Simulation summary

As substituting for Ge in rutile germanium dioxide [P4₂/mnm] (charge 0, spin 1/2, about D2h symmetry, nucleus: Ge with 6 O at 1.87 to 1.92 Å, 2.9 Å from the atom with the most spin, mean of 2 alike) was studied in hybrid DFT (HSE06) (remark: this charge is never the stable one; the isotropic part lacks core polarization), where its germanium-73 hyperfine tensor eigenvalue closest to zero equals -18.7 MHz, its germanium-73 hyperfine tensor eigenvalue with the middle absolute value equals -18.8 MHz and its largest-magnitude principal value of the ⁷³Ge hyperfine tensor equals -18.8 MHz.